{"formula": "the reaction SiClCH2CHCH2* → SiCH2CHCH2* + Cl* on Si-terminated CoSi2(111)", "xc": "RPBE//rev-vdW-DF2", "remark": "not checked against measurements", "energy change of the surface reaction, each species adsorbed on its own [eV]": -0.17}